DFT results

We ran ωB97X-D3(BJ) on gaseous WO2 (name: tungsten dioxide) and found that its r(W-O) (center to ligand) is 1.682 Å and its O–W–O valence angle is 107 deg. When the product complex of the gas-phase oxygen transfer WO2Cl2 + CO → WOCl2 + CO2 (in the singlet electronic state) is calculated with ωB97X-D3(BJ), the interatomic distance R(W-O) for the bond cleaved during the reaction is 2.02 Å, the bond order (Mayer) of the W–O bond broken on going from reactants to products is 0.80, the d(C–O) for the bond formed by the reaction is 1.30 Å and the Mayer bond order (MBO) of the C–O bond created during the reaction is 1.04.